Computed values

When a vacancy of In in bixbyite In2O3 in Ia-3 (charge 0, spin 1/2, on the In site with 6 O at a mean 2.19 Å, about C2 symmetry, nucleus: In with 5 O at 2.05 to 2.21 Å, 3.16 Å from the atom with the most spin, mean of 2 alike) is calculated with PBEsol on HSE06 geometries (remark: the isotropic part lacks core polarization), the indium-115 isotropic HFC constant is -8.10 MHz and the ¹¹⁵In dipolar hyperfine coupling T (A∥ = A_iso + 2T) is 0.31 MHz.
We ran PBEsol on HSE06 geometries on Ga on Zn's site next to N on O's site in InGaZnO4 in P2/m (Ga and Zn ordered in rows, charge +1, spin 1/2, on the O site with 2 Ga and 2 Zn at a mean 2.03 Å, about Cs symmetry, nucleus: In with 6 O at 2.14 to 2.22 Å, 3.22 Å from the atom with the most spin) (remark: the isotropic part lacks core polarization) and found that its indium-115 isotropic HFC constant is -9.71 MHz and its ¹¹⁵In dipolar hyperfine coupling T (A∥ = A_iso + 2T) is -0.09 MHz.